Simulation summary

InTa7Mo2N10 (P-6m2) by r2SCAN+rVV10 -> density 12.89 g/cm3, formation energy with respect to competing phases 25 meV per atom, cohesive energy 7.20 eV per atom, electronic density of states at the Fermi level N(EF) 0.06 per eV per atom
K2MgSiS4 (I-42m, tetragonal) by r2SCAN+rVV10, with faces that a learned potential relaxed and DFT didn't -> E_form of a 5 nm particle from MLFF-relaxed slabs not re-relaxed in DFT -1.304 eV per atom
LaBeB3O7 (Pc, monoclinic), (0 1 0) surface by r²SCAN -> surface energy σ 1.4 J/m2
gallium(III) arsenate (Pna21, orthorhombic), Va_O^{0} defect by r²SCAN -> net moment change per monovacancy (ΔM_vac) 0.00 μ_B
Be3TaN3 (P-6m2, hexagonal), Va_N^{0} defect by r²SCAN -> net moment change per monovacancy (ΔM_vac) 1 μ_B
LiY2AgTe4 (P-4), (101) surface by r2SCAN+rVV10 -> surface energy σ 0.6 J/m2
AcSCl (Pnma, orthorhombic), (0 0 1) surface by r2SCAN+rVV10 -> surface energy σ 0.6 J/m2
GdBi15O16(SO3)8 (P1), (01-2) surface by r²SCAN -> surface energy σ 0.5 J/m2